Calculated properties

ZnInSnCl5 (space group C2/c, #15) was studied in r2SCAN+rVV10, where its hole mass (at 9° from [10−1]) equals 1.1 m_e, its hole mass (along b) equals 2.9 m_e and its hole mass (at 14° from [101]) equals 5.0 m_e.